Calculated properties

crystal & symmetry & theory & remark & result \\
\hline
CaRu2P2 & I4/mmm & GGA-PBEsol & without LO-TO splitting & ω_max(Γ) 396 cm-1 \\
trigonal Au2 Pt1 & P-3m1 & vdW-DF-C09 & without LO-TO splitting & ω_max(Γ) 150 cm-1 \\
rhombohedral ordered Mg0.6Zn0.4Se & R-3m & SOGGA & - & cell volume per atom 19 Å³ per atom \\
tetragonal Al1 Ba1 Mg1 Sn2 & I-4m2 & PBEsol+SOC & - & computed band-gap energy 0.0 eV \\